DFT results

According to HSE06, C6H6CdN10O2S (space group P-1) has a calculated band-gap energy of 4.2 eV.
At the HSE06 level, YPa4S5 (space group I4/m, #87) shows a maximum absolute local magnetic moment on Pa (atomic-sphere integration) of 0.83 μB.
At the r2SCAN level, Bi3CuO6 (space group P2/m, #10) shows an electron density-of-states effective mass of 4.2 mₑ, an effective conduction band density of states (300 K) of 2.2e+20 cm⁻³, an energy separation between the two lowest conduction bands of 2.82 eV, an effective mass of a hole (m*_h) of 2.9 mₑ, a valence-band density-of-states effective mass of 5.2 mₑ and an effective density of states for holes at T = 300 K of 3e+20 cm⁻³.
According to r2SCAN, ZrIrPtZn (space group I-4m2) has a ρλ product along the least favorable axis of 32.3 ×10⁻¹⁶ Ω m².
At the r2SCAN level, nickel monoboride (space group I4_1/amd, #141) shows an unscreened free-carrier plasma energy ħω_p of 4.27 eV, a smallest principal Drude plasma energy ħω_p of 3.61 eV, a solar energy absorption of an opaque layer of 44 %, a VLT (10 nm film) of 24 % and a mean ε2 over 800–2500 nm (interband only, no Drude term) of 28.
At the r2SCAN level, Hf6NiSi2 (space group P-62m, #189) shows an imaginary dielectric function ε_2 (interband only) at 0.5 eV of 79, an imaginary dielectric function ε_2 (interband only) at 0.75 eV of 32, an imaginary dielectric function ε_2 (interband only) at 1 eV of 24, an imaginary dielectric function ε_2 (interband only) at 1.25 eV of 23, an imaginary dielectric function ε_2 (interband only) at 1.5 eV of 24 and an imaginary dielectric function ε_2 (interband only) at 2 eV of 21.
According to r2SCAN shifted to the HSE06 gap+SOC, Cs2K2HgBi2 (space group R-3m) has an ordinary refractive index at 589 nm of 2.76 and a refractive index along the c axis at 589 nm of 4.73.
According to r2SCAN+rVV10 shifted to the HSE06 gap, Pb3O2(TeO3) (space group Cmc21) has an index of refraction along a at a wavelength of 589 nm of 2.40, a refractive index for 589 nm light polarised parallel to the b-axis of 2.37 and a refractive index along the c axis at 589 nm of 2.34.
At the r2SCAN+rVV10 shifted to the HSE06 gap level, In(IO3)2(OH)·H2O (space group P-1) shows a refractive index n at 38° from [010] (λ = 589 nm) of 1.82, a refractive index at 589 nm in a direction 52° from the a axis of 1.98 and a principal refractive index at 589 nm (axis inclined 5° to c) of 2.02.
At the r2SCAN level, Sr2EuRhO6 (space group P2_1/c, #14) shows a spontaneous magnetization of 0.34 T and a spin polarization at E_F of 100 %.
At the r2SCAN level, MgPd7 (space group Fm-3m) shows a formation energy from the elements of -0.3 eV per atom.
According to r2SCAN, Ba6Bi6O17 (space group Immm, #71) has a ρλ product along the least favorable axis of 124 ×10⁻¹⁶ Ω m².
At the r2SCAN+rVV10 level, AcI2F (space group R3m, #160) shows an average Bader volume of Ac of 23.3 Å3, an average Bader volume of I of 48.5 Å3 and an average Bader volume of F of 13.2 Å3.
According to r2SCAN, ZrVGe (space group P4/nmm, #129) has a G-modulus of 82.1 GPa, an E-modulus of 206 GPa, a Poisson coefficient of 0.25, a density ρ of 7.00 g/cm3, a modulus of hydrostatic compression of 137 GPa and an elastic anisotropy (universal index) of 2.2.
At the r2SCAN+rVV10 level, Bi3Se4Br (space group C2/m, #12) shows an electron density-of-states effective mass of 0.86 mₑ, an effective conduction band density of states (300 K) of 2e+19 cm⁻³, an energy separation between the two lowest conduction bands of 0.40 eV, an effective mass of a hole (m*_h) of 1.1 mₑ, a valence-band density-of-states effective mass of 1.8 mₑ and an effective density of states for holes at T = 300 K of 6.3e+19 cm⁻³.
At the r2SCAN level, Mg2Ag9Sn (space group P4/mmm) shows an Ag–Ag nearest-neighbor distance of 2.89 angstrom, a minimum magnesium–silver bond distance d_min of 2.90 angstrom and a minimum silver–tin bond distance d_min of 2.96 angstrom.